The (001) surface of Ca3RhCu [Pmmn] (12.9 Å film) was studied in PBEsol, where its density of electronic states g(E) within roughly 0.2 eV on either side of the Fermi level equals 0.414 states/eV per atom.